Computed values

formula, space group, case, method, remark, result
cubic Cu2O, Pn-3m, "substitutional zinc impurity at the copper site paired with a hydrogen interstitial, in its lowest form at each charge", DD-r2SCAN, not checked against measurements, lowest principal value of the elastic dipole (positive if it expands the crystal) (charge 0) 2.1 eV; middle principal value of the elastic dipole (positive if it expands the crystal) (charge 0) 2.7 eV; highest principal value of the elastic dipole (positive if it expands the crystal) (charge 0) 4.8 eV
CuAu-type In0.5Ga0.5As, -, "substitutional carbon impurity at the arsenic site paired with a substitutional carbon impurity at the arsenic site, an ordered alloy, in its lowest form at each charge", HSE06, not checked against measurements, "lowest principal value of the elastic dipole (positive if it expands the crystal) (charge +2, Fermi level at the valence band top) -6.6 eV; middle principal value of the elastic dipole (positive if it expands the crystal) (charge +2, Fermi level at the valence band top) -2.4 eV; highest principal value of the elastic dipole (positive if it expands the crystal) (charge +2, Fermi level at the valence band top) 2.8 eV"
cubic O3Sc2, Ia-3, "argon interstitial, in the lowest form on its migration path", HSE06, not checked against measurements, lowest principal value of the elastic dipole (positive if it expands the crystal) (charge 0) 10.8 eV; middle principal value of the elastic dipole (positive if it expands the crystal) (charge 0) 29.1 eV; highest principal value of the elastic dipole (positive if it expands the crystal) (charge 0) 29.1 eV
rhombohedral LaAlO3, R-3c, "F on O's site next to Sr on La's site, in its lowest form at each charge", DD-r2SCAN, "rough, as the host's stress is far from linear; depends on the cell's size; not checked against measurements", lowest principal value of the elastic dipole (positive if it expands the crystal) (charge 0) -5.4 eV; middle principal value of the elastic dipole (positive if it expands the crystal) (charge 0) -4.0 eV; highest principal value of the elastic dipole (positive if it expands the crystal) (charge 0) 11.5 eV
monoclinic Ga2O3, -, "substitutional iron impurity at the gallium site paired with a substitutional sulfur impurity at the oxygen site, in its lowest form at each charge", DD-r2SCAN, the supercell may bias an open shell's anisotropy; not checked against measurements, "lowest principal value of the elastic dipole (positive if it expands the crystal) (charge +2, Fermi level at the valence band top) 5.7 eV; middle principal value of the elastic dipole (positive if it expands the crystal) (charge +2, Fermi level at the valence band top) 18.9 eV; highest principal value of the elastic dipole (positive if it expands the crystal) (charge +2, Fermi level at the valence band top) 23.5 eV"
orthorhombic N2OSi2, Cmc21, "substitutional boron impurity at the silicon site paired with an oxygen-on-nitrogen antisite, in its lowest form at each charge", r2SCAN, the pair may not be bound; not checked against measurements, "lowest principal value of the elastic dipole (positive if it expands the crystal) (charge -2, Fermi level at the valence band top) -12.9 eV; middle principal value of the elastic dipole (positive if it expands the crystal) (charge -2, Fermi level at the valence band top) 4.6 eV; highest principal value of the elastic dipole (positive if it expands the crystal) (charge -2, Fermi level at the valence band top) 14.2 eV"
zinc-blende GaAs, F-43m, "Pd on Ga's site, in its lowest form at each charge", HSE06, the spin is unsure, "lowest principal value of the elastic dipole (positive if it expands the crystal) (charge +1, Fermi level at the valence band top) -3.3 eV; middle principal value of the elastic dipole (positive if it expands the crystal) (charge +1, Fermi level at the valence band top) 1.7 eV; highest principal value of the elastic dipole (positive if it expands the crystal) (charge +1, Fermi level at the valence band top) 1.7 eV"
4H-CSi, P63mc, "carbon-on-silicon antisite paired with a silicon vacancy, in its lowest form at each charge", r2SCAN, the spin is unsure; not checked against measurements, "lowest principal value of the elastic dipole (positive if it expands the crystal) (charge -1, Fermi level at the valence band top) -13.3 eV; middle principal value of the elastic dipole (positive if it expands the crystal) (charge -1, Fermi level at the valence band top) -11.7 eV; highest principal value of the elastic dipole (positive if it expands the crystal) (charge -1, Fermi level at the valence band top) -3.8 eV"
low quartz (O2Si), -, "substitutional hafnium impurity at the silicon site paired with a substitutional magnesium impurity at the silicon site, in its lowest form at each charge", r2SCAN, the pair may not be bound; not checked against measurements, "lowest principal value of the elastic dipole (positive if it expands the crystal) (charge -2, Fermi level at the valence band top) 1.5 eV; middle principal value of the elastic dipole (positive if it expands the crystal) (charge -2, Fermi level at the valence band top) 6.6 eV; highest principal value of the elastic dipole (positive if it expands the crystal) (charge -2, Fermi level at the valence band top) 16.1 eV"
β-N4Si3, -, "substitutional boron impurity at the silicon site paired with a substitutional titanium impurity at the silicon site, in its lowest form at each charge", r2SCAN, not checked against measurements, "lowest principal value of the elastic dipole (positive if it expands the crystal) (charge -1, Fermi level at the valence band top) -4.9 eV; middle principal value of the elastic dipole (positive if it expands the crystal) (charge -1, Fermi level at the valence band top) 1.7 eV; highest principal value of the elastic dipole (positive if it expands the crystal) (charge -1, Fermi level at the valence band top) 3.1 eV"
AlN, -, "substitutional hafnium impurity at the aluminum site paired with a substitutional titanium impurity at the aluminum site, in its lowest form at each charge", DD-r2SCAN, the spin is unsure; not checked against measurements, "lowest principal value of the elastic dipole (positive if it expands the crystal) (charge -1, Fermi level at the valence band top) 14.5 eV; middle principal value of the elastic dipole (positive if it expands the crystal) (charge -1, Fermi level at the valence band top) 24.5 eV; highest principal value of the elastic dipole (positive if it expands the crystal) (charge -1, Fermi level at the valence band top) 31.1 eV"
SeZn, -, "substitutional arsenic impurity at the selenium site, in its lowest form at each charge", HSE06, the spin is unsure; not checked against measurements, "lowest principal value of the elastic dipole (positive if it expands the crystal) (charge +1, Fermi level at the valence band top) 3.0 eV; middle principal value of the elastic dipole (positive if it expands the crystal) (charge +1, Fermi level at the valence band top) 8.8 eV; highest principal value of the elastic dipole (positive if it expands the crystal) (charge +1, Fermi level at the valence band top) 11.4 eV"
tetragonal O4SiZr, I41/amd, "substitutional lanthanum impurity at the zirconium site paired with a substitutional yttrium impurity at the zirconium site, in its lowest form at each charge", HSE06, the supercell may bias an open shell's anisotropy; not checked against measurements, "lowest principal value of the elastic dipole (positive if it expands the crystal) (charge +1, Fermi level at the valence band top) 32.8 eV; middle principal value of the elastic dipole (positive if it expands the crystal) (charge +1, Fermi level at the valence band top) 38.1 eV; highest principal value of the elastic dipole (positive if it expands the crystal) (charge +1, Fermi level at the valence band top) 45.5 eV"
zinc-blende CdTe, F-43m, "vacancy of Cd next to a vacancy of Te, in its lowest form at each charge", r2SCAN, not checked against measurements, lowest principal value of the elastic dipole (positive if it expands the crystal) (charge 0) -1.9 eV; middle principal value of the elastic dipole (positive if it expands the crystal) (charge 0) -0.7 eV; highest principal value of the elastic dipole (positive if it expands the crystal) (charge 0) -0.7 eV
m-O2Zr, -, "substitutional chlorine impurity at the oxygen site paired with a substitutional lanthanum impurity at the zirconium site, in its lowest form at each charge", HSE06, "the supercell may bias an open shell's anisotropy; unreliable, as a carrier is only weakly bound; not checked against measurements", "lowest principal value of the elastic dipole (positive if it expands the crystal) (charge -1, Fermi level at the valence band top) 14.0 eV; middle principal value of the elastic dipole (positive if it expands the crystal) (charge -1, Fermi level at the valence band top) 27.5 eV; highest principal value of the elastic dipole (positive if it expands the crystal) (charge -1, Fermi level at the valence band top) 37.8 eV"
Ge, -, "sulfur substitutional paired with an oxygen interstitial, in its lowest form at each charge", DD-r2SCAN, -, "lowest principal value of the elastic dipole (positive if it expands the crystal) (charge +1, Fermi level at the valence band top) 1.0 eV; middle principal value of the elastic dipole (positive if it expands the crystal) (charge +1, Fermi level at the valence band top) 7.5 eV; highest principal value of the elastic dipole (positive if it expands the crystal) (charge +1, Fermi level at the valence band top) 16.5 eV"
cubic In2O3, -, "substitutional germanium impurity at the indium site paired with a substitutional nitrogen impurity at the oxygen site, in its lowest form at each charge", HSE06, the supercell may bias an open shell's anisotropy; not checked against measurements, "lowest principal value of the elastic dipole (positive if it expands the crystal) (charge +3, Fermi level at the valence band top) -1.8 eV; middle principal value of the elastic dipole (positive if it expands the crystal) (charge +3, Fermi level at the valence band top) 4.1 eV; highest principal value of the elastic dipole (positive if it expands the crystal) (charge +3, Fermi level at the valence band top) 11.8 eV"
orthorhombic HfO2, Pca21, "substitutional nitrogen impurity at the oxygen site paired with a substitutional nitrogen impurity at the oxygen site, in its lowest form at each charge", HSE06, the supercell may bias an open shell's anisotropy; not checked against measurements, "lowest principal value of the elastic dipole (positive if it expands the crystal) (charge +3, Fermi level at the valence band top) 11.0 eV; middle principal value of the elastic dipole (positive if it expands the crystal) (charge +3, Fermi level at the valence band top) 14.4 eV; highest principal value of the elastic dipole (positive if it expands the crystal) (charge +3, Fermi level at the valence band top) 24.3 eV"
zinc-blende SZn, -, "substitutional silver impurity at the zinc site paired with a hydrogen interstitial, in its lowest form at each charge", HSE06, not checked against measurements, "lowest principal value of the elastic dipole (positive if it expands the crystal) (charge +1, Fermi level at the valence band top) 4.4 eV; middle principal value of the elastic dipole (positive if it expands the crystal) (charge +1, Fermi level at the valence band top) 10.0 eV; highest principal value of the elastic dipole (positive if it expands the crystal) (charge +1, Fermi level at the valence band top) 10.6 eV"
wurtzite BeO, P63mc, "substitutional lithium impurity at the beryllium site paired with a hydrogen interstitial, in its lowest form at each charge", r2SCAN, not checked against measurements, lowest principal value of the elastic dipole (positive if it expands the crystal) (charge 0) 7.4 eV; middle principal value of the elastic dipole (positive if it expands the crystal) (charge 0) 10.8 eV; highest principal value of the elastic dipole (positive if it expands the crystal) (charge 0) 10.8 eV
alpha-Al2O3, R-3c, "substitutional calcium impurity at the aluminum site paired with a substitutional magnesium impurity at the aluminum site, in its lowest form at each charge", r2SCAN, the supercell may bias an open shell's anisotropy; not checked against measurements, "lowest principal value of the elastic dipole (positive if it expands the crystal) (charge -1, Fermi level at the valence band top) 15.9 eV; middle principal value of the elastic dipole (positive if it expands the crystal) (charge -1, Fermi level at the valence band top) 28.5 eV; highest principal value of the elastic dipole (positive if it expands the crystal) (charge -1, Fermi level at the valence band top) 34.5 eV"
wurtzite ZnO, P63mc, "Ag on Zn's site next to S on O's site, in its lowest form at each charge", HSE06, not checked against measurements, lowest principal value of the elastic dipole (positive if it expands the crystal) (charge 0) 11.9 eV; middle principal value of the elastic dipole (positive if it expands the crystal) (charge 0) 18.2 eV; highest principal value of the elastic dipole (positive if it expands the crystal) (charge 0) 18.2 eV
MgO, -, "substitutional gallium impurity at the magnesium site paired with a hydrogen interstitial, in its lowest form at each charge", DD-r2SCAN, not checked against measurements, "lowest principal value of the elastic dipole (positive if it expands the crystal) (charge -2, Fermi level at the valence band top) 28.3 eV; middle principal value of the elastic dipole (positive if it expands the crystal) (charge -2, Fermi level at the valence band top) 29.2 eV; highest principal value of the elastic dipole (positive if it expands the crystal) (charge -2, Fermi level at the valence band top) 29.2 eV"
cubic C, Fd-3m, "aluminum substitutional paired with an aluminum substitutional, in its lowest form at each charge", HSE06, -, "lowest principal value of the elastic dipole (positive if it expands the crystal) (charge +1, Fermi level at the valence band top) 22.5 eV; middle principal value of the elastic dipole (positive if it expands the crystal) (charge +1, Fermi level at the valence band top) 54.4 eV; highest principal value of the elastic dipole (positive if it expands the crystal) (charge +1, Fermi level at the valence band top) 63.4 eV"